According to HSEsol, the indium tantalate (001) surface (C2/m, No. 12) (film thickness 6.6 Å) has an electron affinity of 5.5 eV.
At the r²SCAN+D3(BJ) level, the (010) surface of MgCdZnSe3 (Imm2) (8.3 Å film) shows an electron affinity of 3.8 eV.
At the HSE12s level, the (010) surface of CsAu2P (Cmcm) (7.2 Å film) shows an electron affinity of 1.7 eV.
At the hybrid DFT (HSE06) level, the (100) surface of HfSi2C3 (Imm2) (9.6 Å film) shows an electron affinity of 3.0 eV.
At the DFT (PBEsol) level, the CsSrSbBr<sub>6</sub> (11-20) surface (P312, No. 149) (film thickness 11.4 Å) (remark: doubtful: the cells may differ in a second way, such as a distortion that only some of them made, so their differences needn't come from the stated change) shows an electron affinity of 4.0 eV.
According to DFT (PBEsol), the ordered Cd<sub>0.5</sub>Zn<sub>0.5</sub>S (100) surface (P-4m2, No. 115) (film thickness 17.7 Å) has an electron affinity of 4.3 eV.
According to HISS, the (010) surface of Rb2CuTaSe4 (Fddd) (17.3 Å film) has an electron affinity of 2.8 eV.
According to DFT-LDA, an isolated sheet of PdSnSe<sub>4</sub> (C2/m, No. 12) (thickness of 2 layers) has an electron affinity of 5.2 eV.